Calculated properties

Within PBEsol, BaTiO3 perovskite (1 Zn_Ti + 1 O vacancy per 8 f.u.) (lowest-energy config. found, stress = 0, SG Cm, pseudocubic a ≤ b ≤ c) (remark: the same calculation in PBEsol on the r2SCAN+rVV10 structure missed its lab check) is found to have an optical dielectric constant along the a axis of 5.89, a high-frequency relative permittivity ε_∞ in the b direction of 5.89 and an optical dielectric constant along the c axis of 5.56.